Computed values

compound; system; functional; remark; result
the reaction HCOOH* → HCO* + OH* on Ru(0001) precovered with 1.9 (EtCp) per nm²; 1.59 nm² cell; harmonic transition-state theory on optB88-vdW//rev-vdW-DF2; the same calculation in rev-vdW-DF2 missed its lab check on clean surfaces' barriers; "log₁₀ of the forward rate constant kf (s⁻¹) at 200 °C 10.1; log₁₀ of the forward rate constant kf (s⁻¹) at 300 °C 10.5; log₁₀ of the forward rate constant kf (s⁻¹) at 400 °C 10.8"
the reaction HCOOH* + I* → HCOO* + HI* on Mo(110); -; harmonic transition-state theory on optB88-vdW//rev-vdW-DF2; the same calculation in rev-vdW-DF2 missed its lab check on barriers; "200 °C forward rate constant per site at unit coverages, log10(k/s⁻¹) 0.2; 300 °C forward rate constant per site at unit coverages, log10(k/s⁻¹) 2.4; 400 °C forward rate constant per site at unit coverages, log10(k/s⁻¹) 3.9; log10 of the reverse rate constant in s⁻¹ at 300 °C, per site at unit coverages 12.5"